Computed values

crystal & space group & theory & C44 [GPa] & νH & isotropic aggregate VP [km/s] & aggregate shear-wave velocity VS [km/s] & Debye characteristic temperature from elastic data [K] \\
\hline
tetragonal In3CuSb2Se2 & P-4m2, No. 115 & PET-OMAD-S (machine-learned potential) & 24.81 & 0.336 & 3.548 & 1.765 & 192.0 \\